HfTiTe₂Se₂, 2D sheet
functional: LDA
remark: doubtful: it includes the strain energy of another functional's geometry
E_mix (reference: HfTiSe₄ and HfTiTe₄ sheets of the same type): 13.73 meV atom⁻¹